Calculated properties

| Formula | Case | Theory | Remark | Piezoelectric constant e33 [C/m²] | Piezoelectric constant e31 [C/m²] | Piezoelectric constant e32 [C/m²] | Piezoelectric constant e15 [C/m²] | Piezoelectric constant e24 [C/m²] |
|---|---|---|---|---|---|---|---|---|
| Hf0.25Zr0.75O2:Ti (Pca2₁, Ti on 6.25% of cation sites) | no applied stress, random alloy modelled by one Zr23Hf7Ti2O64 SQS, single-domain, axis convention: 1 the longest axis, 3 parallel to P on the fluorite-referenced branch | HSE06 | not checked against measurements | -1.73 | -2.98 | -2.13 | -0.53 | 0.58 |
| polar orthorhombic (Pca21) HfO2 with Sr on 6.25% of the cation sites and Nb on 12.5% of the cation sites | stress-free, one quasi-random Hf26Nb4Sr2O64 cell, single domain, axis 1 the long one and 3 along the polarization as counted from fluorite | PBEsol | not checked against measurements | -1.13 | -2.11 | -1.72 | -0.17 | 0.88 |